{"compound": "reduced-density amorphous InGaZnO₄ (ρ = 5.24 g cm⁻³)", "system": "In atom (bonded to 5 O; 2.68 Å from the defect) at interstitial H (charge -1; as H on metal; nearest metals Ga at 1.6 Å, In at 2.7 Å, Ga at 2.7 Å, Ga at 2.9 Å and Zn at 2.9 Å)", "method": "DFT-r2SCAN", "remark": "not checked against measurements; a learned potential made the glass; usually not the lowest form at this charge; without the cell's charged background, about 0.2 eV higher per unit of positive charge; with the core hole its sign may differ", "initial-state In 1s core-level binding energy shift relative to the In average in the defect-free film [eV]": 0.27, "initial-state chemical shift of the In 1s XPS binding energy from the same atom's defect-free value [eV]": -0.10}
{"compound": "amorphous SiO2 of low density", "system": "one H2O molecule, at one cell's bottleneck, centred 3.12 Å from the nearest atom of the undisturbed glass, closest contact H to O 2.25 Å, at the transition state", "method": "r2SCAN+rVV10", "remark": "the glass is a bond-switching model; a lower path may be missing", "rigid-host harmonic ω_max of the guest [cm^-1]": 3870, "2nd highest harmonic frequency of the guest (host atoms fixed) [cm^-1]": 3760, "ω_harm of the guest (3rd highest mode, fixed host) [cm^-1]": 1600, "4th highest harmonic frequency of the guest (host atoms fixed) [cm^-1]": 290, "5th highest harmonic frequency of the guest (host atoms fixed) [cm^-1]": 230, "6th highest harmonic frequency of the guest (host atoms fixed) [cm^-1]": 170}